DFT results

Q: What does DFT-PBEsol give for the (100) surface of Au3Ag in I4/mmm, #139 (4.1 Å thick film)?
A: The computed band gap is 0.00 eV.

Task: estimate the PET-OMat-S (machine-learned potential) result for an yttrium dopant on a lanthanum site (Y_La) in Ba2LaRuO6 in R-3, #148 (1 out of 4) (remark: not the ground state).
Answer: ΔE_sub -0.54 eV

Task: estimate the DFT-PBEsol result for the (10-10) surface of Ba2Al in P-62m, #189 (15.2 Å thick film).
Answer: E_vac − EF 2.21 eV

Q: What does hybrid DFT (HSE06) give for a neutral barium vacancy (V_Ba) (next to 4 Au and 8 Zn) in Ba2AuZn3 in Fmmm, #69 (36-atom supercell, referenced to the pure elements) (remark: doubtful: it includes the strain energy of another functional's geometry)?
A: The formation enthalpy is 2.51 eV.

Task: estimate the N12 result for an iridium dopant on a platinum site (Ir_Pt) (4-fold site) in Ba2Pt3AuGa4 in P-4m2, #115 (1 out of 12) (remark: doubtful: it includes the strain energy of another functional's geometry).
Answer: ΔE_sub 0.94 eV

Task: estimate the DFT (r2SCAN) result for a neutral Ge-on-Cu antisite (12-fold site) in Ti3Cu4Ge2 in P31m (27-atom cell).
Answer: average DOS within approximately ±0.4 eV of the Fermi level 0.554 states/eV per atom

Task: estimate the DFT (r2SCAN) result for Cd4Zn2SeS3Te2 in Cm (remark: doubtful: it includes the strain energy of another functional's geometry).
Answer: ΔHf -0.63 eV/atom

Task: estimate the DFT-PBEsol result for an indium dopant on a zinc site (In_Zn) (site 1 of 2) in Zn2SnSiAs4 in I-4, #82 (1 out of 8) (remark: doubtful).
Answer: ΔE_sub 0.82 eV

Task: estimate the MACE-MPA-0 (machine-learned potential) result for Sr8Bi3SbO2 in Amm2, #38.
Answer: cell volume per atom 31.8 Å³ per atom

Q: What does SevenNet-0 (machine-learned potential) give for neutral interstitial oxygen (O_i) in ScCu6Si2 in P4/mmm, #123 (36-atom supercell, referenced to the pure elements) (remark: doubtful: it relaxed to a cell whose proportions differ from the given one's by over 8%)?
A: The formation enthalpy is -1.46 eV.

Q: What does HSEsol give for a nitrogen dopant on a carbon site (N_C) in Ti2CSb in R-3m, #166 (1 out of 7)?
A: The average DOS within approximately ±0.4 eV of the Fermi level is 0.627 states/eV per atom.

Task: estimate the DFT (LDA) result for Ni6AuZn5 in P2/m, #10 (remark: doubtful: it includes the strain energy of another functional's geometry).
Answer: ΔHf -0.23 eV/atom

Task: estimate the HISS+SOC result for the (010) surface of CuGe2As3 in Imm2, #44 (11.8 Å thick film).
Answer: average DOS within approximately ±0.2 eV of the Fermi level 0.119 states/eV per atom

Task: estimate the SevenNet-l3i5 (machine-learned potential) result for Hg substituting for Li (next to 6 Cl) in Li4Cl3Br in Pm-3m (1 in 16).
Answer: ΔE_sub 3.56 eV

Q: What does SOGGA give for a nitrogen dopant on an oxygen site (N_O) in Nb2O2F3 in C2/c, #15 (1 out of 8)?
A: The average DOS within approximately ±0.4 eV of the Fermi level is 0.352 states/eV per atom.

Task: estimate the DFT-PBEsol result for the (10-10) surface of Ni2Cu3Al3 in P-62m (11.2 Å film).
Answer: E_vac − EF 4.67 eV

Q: What does DFT (LDA) give for Pb substituting for In in MgPt2In in P4/mmm (1 in 8)?
A: The average DOS within approximately ±0.4 eV of the Fermi level is 0.332 states/eV per atom.

Task: estimate the DFT-PBEsol result for Cu2ZnGeSe3Te in Cm, #8.
Answer: cell volume per atom 22.7 Å³ per atom

Q: What does hybrid DFT (HSE06) give for a (100) surface slab of Ca6GaAl (t_film ≈ 13 Å, surface ∥ parent {110}_tet, Cd replacing the outermost Al)?
A: The computed band gap is 0.00 eV.

Task: estimate the hybrid DFT (HSE06) result for RhCu5 in P4/mmm, #123.
Answer: average DOS within approximately ±0.2 eV of the Fermi level 0.433 states/eV per atom

Task: estimate the SOGGA result for the (10-10) surface of LaAg2Sn in P63/mmc (12.4 Å film).
Answer: E_vac − EF 3.21 eV

Q: What does DFT (r2SCAN) give for a neutral aluminum vacancy (V_Al) in PtCuAl in P-3m1, #164 (supercell size: 36 atoms)?
A: The mean outward relaxation of the nearest neighbours around the defect is -0.052 Å and the greatest distance moved by any host atom is 0.232 Å.

Q: What does DFT-PBEsol give for CoPt3 in Pm-3m, #221?
A: The average DOS within approximately ±0.4 eV of the Fermi level is 1.317 states/eV per atom, the spin polarization near the Fermi level is -44.38 % and the highest spin magnetic moment among all atomic sites is 1.917 Bohr magnetons.
As measured, it has an ordered moment of 1.64 μB (L1_2 ordered, for Co, bulk, chemically ordered, polarized neutron scattering).

Task: estimate the vdW-DF-cx result for In2Ga4Te3S3 in Cm, #8.
Answer: electron effective mass m* 0.25 m₀